[r²SCAN+rVV10] (2×1)-reconstructed Si(100) surface with each dimer atom capped by a single H, etch step (*Si)2(*SiH)SiF + HF(g) → (*Si)(*SiH)SiF2 + *SiH (HF breaking the Si-Si back bond; doped with P; P in place of a subsurface Si, two bonds from the site), 1.18 nm² cell (remark: a state is metallic, and so sensitive to the k-mesh; for very heavy doping, and the dopant's effect is uncertain by about 0.1 eV): interatomic distance between the newly bonded Si and F atoms in the product = 1.60 Å, interatomic distance between the newly bonded Si and H atoms in the product = 1.49 Å
[r²SCAN+rVV10] β-Si3N4(0001) with 6.0 F and 6.0 NH per nm², etch step (*N)2SiF2 + FNO(g) → (*N)SiF3 + *N(NO) (FNO breaking the Si-N back bond; once the site has reacted with 1 HF; the site also has a dative bond to *NH2), 1.50 nm² cell: interatomic distance between the newly bonded Si and F atoms in the product = 1.65 Å, length of the new N-N bond in the product = 1.49 Å